First-principles data

- Mg3ZnS4 (space group P3m1): LDA volume 21.0 Å³ per atom
- Os4GeSi3 (space group R3), -1.5% biaxial strain in the (11-20) plane: PBE (remark: doubtful) hole mass (harmonic mean over directions) 1.302 m_e
- rhombohedral Sn2SSe (space group R-3m): PBE density 5.482 g/cm³, mean distance to the nearest neighbour 2.957 Å, lattice constant a 4.211 Å, lattice constant c 20.61 Å, mean distance from the Sn site to its 6 nearest neighbours 2.978 Å
- monoclinic InSc5N6 (space group C2/m), (100)-plane biaxial strain: +0.5%: PBEsol volume 11.5 Å³ per atom